[DD-RSH-CAM] α-GeTe [R3m], O(Te) center (remark: this charge state isn't settled): shortest O–Ge separation, defect charge 0 = 1.83 Å, O displacement from the ideal lattice site, charge state 0 = 0.86 Å, shortest O–Ge separation, defect charge -2 = 1.86 Å, O displacement from the ideal lattice site, charge state -2 = 1.18 Å